Calculated properties

L21 Ni$_{2}$ZrAl by r²SCAN => formation enthalpy -0.61 eV per atom
Rb$_{14}$S (space group R$\bar{3}$) by r²SCAN => theoretical electronic band gap 0.00 eV
TlInPb$_{2}$ (space group R$\bar{3}$m) by PBEsol with the coupling to phonons => γ 8.47 mJ/(mol K²)
Na2CuP (space group Cmcm) by HSE => theoretical electronic band gap 1.31 eV
Ba4AgPbP (space group P4/mmm) by PBEsol with the coupling to phonons => γ 13.40 mJ/(mol K²)
AgRa2O3 (space group C2/m) by r²SCAN => theoretical smallest direct gap 0.76 eV
ThSiTe (space group Cmmm) by r²SCAN+rVV10 => barrier height for layer gliding 13.54 meV/Å², interlayer sliding barrier (at the harder gap if there are two) 13.54 meV/Å²
RbCaIrH6 (space group P63mc) by r²SCAN, for one domain at 0 K => unsigned longitudinal piezoelectric modulus d in the c direction 28.9 pC/N
KMgRhF6 (space group P312) by HSE => theoretical electronic band gap 4.61 eV
TiSnO$_{4}$ (space group I$\bar{4}$m2) by r²SCAN => density ρ 5.06 g cm⁻³, decomposition energy ΔE$_{d}$ (compound minus competing phases) 82 meV atom⁻¹, cohesive energy of the solid 5.73 eV per atom
Cs$_{2}$Na$_{3}$(CN$_{2}$)$_{2}$(N$_{3}$) (space group Fmmm) by r²SCAN (remark: without LO-TO splitting) => highest optical phonon frequency at Γ 2160 cm⁻¹
wurtzite LiBr (space group P63mc) by HSE => theoretical smallest direct gap 6.15 eV [observed: LiBr (rock salt, Fm-3m): band gap = 7.6 eV (mostly low-temperature values)]
KMgP (space group P4/nmm) by HSE => theoretical electronic band gap 2.50 eV
NaZr2Se3 (space group P-6m2) by GGA-PBEsol => electron-phonon-coupling-weighted log-average phonon energy 15.3 meV, intrinsic London penetration depth 102 nm, ξ$_{0}$ (clean limit) 260 nm, electron–phonon coupling constant times mean square phonon energy 159 meV²
BaCuSi$_{2}$P$_{3}$ (space group P2$_{1}$/m) by r²SCAN => atomic volume 21.8 Å3/atom
Cu$_{2}$PSe$_{4}$ (space group I$\bar{4}$2m) by isotropic Eliashberg theory in PBEsol => isotropic Migdal–Eliashberg critical temperature 2.6 K
TiBe (space group Cmcm) by r²SCAN => net spin moment 0.32 μB per atom
LiPdTe (space group P4/nmm) by r²SCAN => net spin moment 0.00 μB per atom
Tc$_{2}$H (space group P$\bar{3}$1m) by r²SCAN => net spin moment 0.00 μB per atom
L12 Fe$_{3}$Ga by r²SCAN => current spin polarization 13 %, minimum plasma energy ħω_p over all directions 3.73 eV, maximum directional plasma frequency ω$_{p}$,max 3.73 eV, ρλ product 16.3 10⁻¹⁶ Ω m², ρλ figure of merit along the optimum axis 16.3 10⁻¹⁶ Ω m², product of bulk resistivity and mean free path along the least favourable axis 16.3 10⁻¹⁶ Ω m²
Rb$_{2}$HgS$_{2}$ (space group Pbam) by HSE => theoretical electronic band gap 3.20 eV
Ba2CdWO6 (space group R3) by HSE => formation enthalpy -2.29 eV per atom
KPtSi (space group Pnma), wavelength: 633, thickness: 10 by GGA-PBEsol => colour coordinate b* 11, CIE 1976 a,b chroma 18, fraction of incident solar radiation absorbed by a flat surface 60 %, visible light transmittance of a film 10 nm thick 66 %, photon-energy span of the hyperbolic band 0.77 eV, reflectance contrast between polarisations at 633 nm 56 points
BeF2 (space group Cc) by r²SCAN+rVV10 => formation enthalpy -3.50 eV per atom [observed: BeF2 (quartz type, P3121): formation enthalpy = -1026.8 kJ/mol, or -3.5474 eV/atom (298 K)]
Ca3Al2P4 (space group C2/c) by r²SCAN => density ρ 2.47 g cm⁻³, decomposition energy ΔE$_{d}$ (compound minus competing phases) -35 meV atom⁻¹, cohesive energy of the solid 4.19 eV per atom [observed: density = 2.474 g/cm³ (monoclinic, 200 K, calculated from X-ray cell)]
Ta2MoFe (space group Fm-3m) by r²SCAN => theoretical electronic band gap 0.00 eV
Zr$_{3}$Nb$_{2}$BeSi$_{3}$ (space group P6$_{3}$/mcm) by r²SCAN => net spin moment 0.00 μB per atom
SrTiN$_{2}$ (space group P4/nmm) by r²SCAN, of the electrons alone, at long wavelengths => birefringence δ 0.174, real part of the refractive index 2.697
spinel LiZnNbO$_{4}$ by r²SCAN => density ρ 4.94 g cm⁻³, decomposition energy ΔE$_{d}$ (compound minus competing phases) 0 meV atom⁻¹, cohesive energy of the solid 5.44 eV per atom
Cs$_{2}$K$_{2}$CdP$_{2}$ (space group R$\bar{3}$m) by HSE => theoretical electronic band gap 1.40 eV
K$_{2}$Ba (space group P6$_{3}$/mmc) by r²SCAN => theoretical electronic band gap 0.00 eV
BaCa$_{2}$TiO$_{5}$ (space group Immm) by r²SCAN => static ε$_{r}$ 33.6